[r2SCAN-D4//ωB97X-D3(BJ)] gas-phase dissociative ionization e⁻ + VCl3(SMe) → VCl2(SMe) + Cl⁺ + 2 e⁻ (remark: not checked against measurements): thermochemical threshold energy at 0 K = 16.74 eV
[ωB97M-V//ωB97X-D3(BJ)] GeF(NH2)⁺ + F + 2e⁻ channel in electron ionization of gaseous GeF2(NH2) (remark: not checked against measurements): thermochemical threshold energy at 0 K = 12.67 eV
[PBE0-D3(BJ)//ωB97X-D3(BJ)] Mn(CO)3⁻ + I dissociation channel of electron attachment to an isolated MnI(CO)3 molecule (remark: not checked against measurements; the double hybrid and the other functionals disagree; a ground state's spin is unsure): thermochemical threshold energy at 0 K = 1.36 eV
[PBE0-D3(BJ)//ωB97X-D3(BJ)] the gas-phase dissociative electron attachment e⁻ + GeCl4(NHMe2) → GeCl4⁻ + HNMe2 (remark: not checked against measurements): thermochemical threshold energy at 0 K = -1.63 eV
[CCSD(T)//ωB97X-D3(BJ)] electron-impact ion-pair formation from gas-phase TiClI giving TiI⁺ and Cl⁻ (remark: not checked against measurements): thermochemical threshold energy at 0 K = 8.39 eV
[r2SCAN-D4//ωB97X-D3(BJ)] dissociative electron attachment to gas-phase WH5 yielding H⁻ and WH4 (remark: not checked against measurements): thermochemical threshold energy at 0 K = 1.65 eV
[PBE0-D3(BJ)//ωB97X-D3(BJ)] dissociative electron attachment to gas-phase TeCl4 yielding Cl⁻ and TeCl3 (remark: not checked against measurements): thermochemical threshold energy at 0 K = -1.05 eV
[CCSD(T)//ωB97X-D3(BJ)] the gas-phase dissociative electron attachment e⁻ + MoO2Br2 → MoO2Br + Br⁻ (remark: not checked against measurements; some of this molecule's thresholds have a large triples correction): thermochemical threshold energy at 0 K = 0.31 eV
[ωB97M-V//ωB97X-D3(BJ)] ReO2⁺ + Cl + 2e⁻ channel in electron ionization of gaseous ReO2Cl (remark: not checked against measurements; a ground state's spin is unsure): thermochemical threshold energy at 0 K = 14.12 eV
[CCSD(T)//ωB97X-D3(BJ)] the gas-phase dissociative electron attachment e⁻ + CoI2 → CoI⁻ + I (remark: not checked against measurements; a ground state's spin is unsure): thermochemical threshold energy at 0 K = 1.45 eV
[ωB97M-V//ωB97X-D3(BJ)] the gas-phase dissociative electron attachment e⁻ + Te(NH2)(NEtMe) → Te(NEtMe)⁻ + NH2 (remark: not checked against measurements): thermochemical threshold energy at 0 K = 0.57 eV
[PBE0-D3(BJ)//ωB97X-D3(BJ)] gas-phase DEA pathway from Sn(SiH3)3 to the fragment anion SiH3⁻ and its neutral counterpart Sn(SiH3)2 (remark: not checked against measurements): thermochemical threshold energy at 0 K = 0.69 eV